Crystal; Symmetry; Theory; Result
CsNaPbCl6; P312; r²SCAN+rVV10; "mean Bader charge (Cs) 0.90 e; mean Bader charge (Na) 0.88 e; mean Bader charge (Pb) 1.78 e; mean Bader charge (Cl) -0.59 e"
Rb3NaTh2Te6; C2/m; r²SCAN+rVV10; "mean Bader charge (Rb) 0.78 e; mean Bader charge (Na) 0.86 e; mean Bader charge (Th) 2.06 e; mean Bader charge (Te) -1.22 e"
HfCu2Zn; Fm-3m; DFT (r2SCAN); "mean Bader charge (Hf) 1.54 e; mean Bader charge (Cu) -0.72 e; mean Bader charge (Zn) -0.11 e"
NdPdP; P6_3/mmc; DFT (r2SCAN); "mean Bader charge (Nd) 1.70 e; mean Bader charge (Pd) -0.65 e; mean Bader charge (P) -1.05 e"
LiBrF6; C2/m; r²SCAN+rVV10; "mean Bader charge (Li) 0.93 e; mean Bader charge (Br) 2.43 e; mean Bader charge (F) -0.56 e"
Zr3NiRhIrAl3; P-6; DFT (r2SCAN); "mean Bader charge (Zr) 1.61 e; mean Bader charge (Ni) -2.98 e; mean Bader charge (Rh) -2.46 e; mean Bader charge (Ir) -2.99 e; mean Bader charge (Al) 1.20 e"
Sc5Sb4Te; I4/m; r²SCAN+rVV10; "mean Bader charge (Sc) 1.58 e; mean Bader charge (Sb) -1.63 e; mean Bader charge (Te) -1.36 e"
Y5Ag; P4/mmm; DFT (r2SCAN); mean Bader charge (Ag) -1.75 e
BaPt(AsO4)2; C2/m; DFT (r2SCAN); "mean Bader charge (Ba) 1.72 e; mean Bader charge (Pt) 1.77 e; mean Bader charge (As) 2.79 e; mean Bader charge (O) -1.13 e"
Na3LiP2O7; C222_1; DFT (r2SCAN); "mean Bader charge (Na) 0.89 e; mean Bader charge (Li) 0.90 e; mean Bader charge (P) 3.86 e; mean Bader charge (O) -1.61 e"
WP4O12; C2/c; r²SCAN+U; "mean Bader charge (W) 2.72 e; mean Bader charge (P) 3.89 e; mean Bader charge (O) -1.52 e"
La2Pd3Ge4Si; P-4m2; DFT (r2SCAN); "mean Bader charge (La) 1.58 e; mean Bader charge (Pd) -0.80 e; mean Bader charge (Ge) -0.14 e; mean Bader charge (Si) -0.21 e"